Simulation summary

Compound  Case  Functional  Remark  log10 of the reactive sticking probability at 300 °C, assuming no blocking by the layer
reaction Ru(EtCp)2* → Ru(EtCp)* + (EtCp)* on Ru(0001) precovered with 7.5 CO per nm²  A = 1.59 nm²  harmonic transition-state theory on rev-vdW-DF2  this method missed its lab check on clean surfaces' barriers; any barrier to entering the layer is left out; DFT didn't follow the whole path; may be too fast, as any rise to the separated fragments isn't counted  -0.1
surface reaction CH3CH(CH3)OH_ads → CH3CH(CH2)OH_ads + H_ads on Mo(110) with 10.7 × 10¹⁴ cm⁻² of preadsorbed F  A = 1.12 nm²  harmonic transition-state theory on r2SCAN+rVV10//rev-vdW-DF2  the same calculation in rev-vdW-DF2 missed its lab check on clean surfaces' barriers; the layer has a lower arrangement that the search missed; the layer rearranges into a higher form than its reference, and a lower one may exist; any barrier to entering the layer is left out; may be too fast, as any rise to the separated fragments isn't counted  -1.9